According to transition-state theory on ωB97M-V//r²SCAN+rVV10, the reaction [C5H9O2]* + HfCl4 → Cl* + [C5H9O2]HfCl3 at a full inhibitor layer of pivalic acid (bound by tBuCOOH + NH2* → C5H9O2* + NH3; 3.4 per nm²), less one molecule per cell, on a-Si3N4 with 4.3 NH2/nm² and 4.3 NH/nm² (cell footprint 1.16 nm², gas pressure set to 10 Pa) (remark: not checked against measurements; an unconfirmed saddle; its edge-sharing tetrahedra may be unusually reactive; one patch of a glass that a learned potential made; the slab has a lower form; with estimated vibrations) has a log10 of the rate constant of the reaction from the adsorbed state in s⁻¹ (250 °C) of -6.0.

At the transition-state theory on optB88-vdW//r²SCAN+rVV10 level, the reaction [C2H3O2]* + Ru(EtCp)(dmpd) → dmpd* + [C2H3O2]Ru(EtCp)* (Ru(EtCp)(dmpd) = (2,4-dimethylpentadienyl)(ethylcyclopentadienyl)ruthenium) at a full inhibitor layer of acetic acid (bound by AcOH → C2H3O2* + ½ H2; 7.6 per nm²), less one molecule per cell, on bare ruthenium(0001) (cell footprint 1.57 nm², gas pressure set to 10 Pa) (remark: not checked against measurements; from a constrained structure, not a true saddle; with estimated vibrations) shows a log10 of the rate constant of the reaction from the adsorbed state in s⁻¹ (250 °C) of -30.7.

At the transition-state theory on optB88-vdW//r²SCAN+rVV10 level, the reaction O-H* + HfCl4 → O-HfCl3* + HCl at a full inhibitor layer of butylphosphonic acid (bound by BuPO3H2 + OH* → PC4H10O3* + H2O; 5.4 per nm²) on amorphous Al2O3 with 7.2 OH/nm² (cell footprint 1.11 nm², gas pressure set to 10 Pa) (remark: not checked against measurements; from a constrained structure, not a true saddle; one patch of a glass that a learned potential made; the reference layer relaxed to a lower form; the slab has a lower form; with estimated vibrations) shows a log10 of the rate constant of the reaction from the adsorbed state in s⁻¹ (250 °C) of -53.8.

At the transition-state theory on optB88-vdW//r²SCAN+rVV10 level, the reaction [C4H10O3P]* + Mo(PhEt)2 → [C4H10O3P]Mo(PhEt)* + PhEt (Mo(PhEt)2 = bis(ethylbenzene)molybdenum) at a full inhibitor layer of butylphosphonic acid (bound by BuPO3H2 → PC4H10O3* + ½ H2; 5.6 per nm²) on TiN(100) (clean surface) (cell footprint 1.78 nm², gas pressure set to 10 Pa) (remark: not checked against measurements; from a constrained structure, not a true saddle; with estimated vibrations) shows a log10 of the rate constant of the reaction from the adsorbed state in s⁻¹ (250 °C) of -70.2.

At the transition-state theory on HSE06-D3(BJ)//r²SCAN+rVV10 level, the reaction [CHO2]* + HfCl4 → Cl* + [CHO2]HfCl3 at a full inhibitor layer of HCOOH (bound by HCOOH + OH* → CHO2* + H2O; 4.1 per nm²), less one molecule per cell, on amorphous SiO2 with 4.1 OH per nm² (1.45 nm² cell, gas at 10 Pa) (remark: not checked against measurements; an unconfirmed saddle; one patch of a glass that a learned potential made; the slab has a lower form; with estimated vibrations) shows a log10 of the rate constant of the reaction from the adsorbed state in s⁻¹ (250 °C) of 5.3.

According to transition-state theory on rev-vdW-DF2//r²SCAN+rVV10, the reaction [C3H9O3Si]* + Hf(NMe2)4 → NMe2* + [C3H9O3Si]Hf(NMe2)3* (Hf(NMe2)4 = tetrakis(dimethylamido)hafnium) at a full inhibitor layer of trimethoxy(phenyl)silane (bound by SiPh(OMe)3 → SiC9H13O3* + ½ H2; 1.3 per nm²) on bare tungsten(110) (cell footprint 1.48 nm², gas pressure set to 10 Pa) (remark: not checked against measurements; from a constrained structure, not a true saddle; with estimated vibrations) has a log10 of the rate constant of the reaction from the adsorbed state in s⁻¹ (250 °C) of -2.8.

At the transition-state theory on rev-vdW-DF2//r²SCAN+rVV10 level, the reaction Si-H* + PH3 → Si-PH2* + H2 on H-covered Si0.5Ge0.5(100)-(2×1) in which both atoms of every dimer carry one H each (cell footprint 1.22 nm², gas pressure set to 10 Pa) (remark: this method missed its lab check on sticking probabilities; one random arrangement of the alloy; with estimated vibrations) shows a log10 of the rate constant of the reaction from the adsorbed state in s⁻¹ (250 °C) of -7.5.

At the transition-state theory on optB88-vdW//r²SCAN+rVV10 level, the reaction N-H* + Ru(PhEt)(Et-chd) → N-Ru(Et-chd)(PhEt·H)* (Ru(PhEt)(Et-chd) = (1-ethyl-1,4-cyclohexadiene)(ethylbenzene)ruthenium) on AlN(0001), with NH2 on three in four of the top Al atoms and NH3 on the rest (1.00 nm² cell, gas at 10 Pa) (remark: r2SCAN+rVV10 missed its lab check on sticking probabilities; a lower path may exist; crowded by its periodic images; the polar slab has an unscreened field; with estimated vibrations) shows a log10 of the rate constant of the reaction from the adsorbed state in s⁻¹ (250 °C) of -18.6.

At the transition-state theory on HSE06-D3(BJ)//r²SCAN+rVV10 level, the reaction MoCl5 → MoCl4* + Cl* at a full inhibitor layer of butylphosphonic acid (bound by BuPO3H2 + OH* → PC4H10O3* + H2O; 3.4 per nm²), less one molecule per cell, on amorphous TiO2 with 4.1 OH/nm² (cell footprint 1.46 nm², gas pressure set to 10 Pa) (remark: not checked against measurements; from a constrained structure, not a true saddle; one patch of a glass that a learned potential made; the reference layer relaxed to a lower form; with estimated vibrations) shows a log10 of the rate constant of the reaction from the adsorbed state in s⁻¹ (400 °C) of 4.2.

At the transition-state theory on rev-vdW-DF2//r²SCAN+rVV10 level, the reaction O-[C3H9Si]* + MoCl5 → O-MoCl4* + [C3H9Si]Cl at a full inhibitor layer of (dimethylamino)trimethylsilane (bound by SiMe3(NMe2) + H* → SiC3H9* + C2H7N; 2.5 per nm²), less one molecule per cell, on amorphous HfO2 with 6.7 OH/nm² (cell footprint 1.19 nm², gas pressure set to 10 Pa) (remark: not checked against measurements; one patch of a glass that a learned potential made; other bonds change too; with estimated vibrations) shows a log10 of the rate constant of the reaction from the adsorbed state in s⁻¹ (400 °C) of -3.4.

At the transition-state theory on rev-vdW-DF2//r²SCAN+rVV10 level, the reaction [C5H4N]* + Ru(EtCp)2 → EtCp* + [C5H4N]Ru(EtCp)* (Ru(EtCp)2 = bis(ethylcyclopentadienyl)ruthenium) at a full inhibitor layer of pyridine (bound by pyridine → C5H4N* + ½ H2; 4.7 per nm²) on bare Cu(111) (1.48 nm² cell, gas at 10 Pa) (remark: not checked against measurements; from a constrained structure, not a true saddle; with estimated vibrations) shows a log10 of the rate constant of the reaction from the adsorbed state in s⁻¹ (250 °C) of -47.1.

According to transition-state theory on HSE06-D3(BJ)//r²SCAN+rVV10, the reaction HfCp2Me2 → Hf(C5H5)2Me* + Me* (HfCp2Me2 = bis(cyclopentadienyl)dimethylhafnium) on hydroxylated monoclinic ZrO2(-111) with 4.5 bridging OH nm⁻² (cell footprint 1.33 nm², gas pressure set to 10 Pa) (remark: r2SCAN+rVV10 missed its lab check on sticking probabilities; a lower path may exist; includes a rearrangement of the surface; with estimated vibrations) has a log10 of the rate constant of the reaction from the adsorbed state in s⁻¹ (250 °C) of 6.5.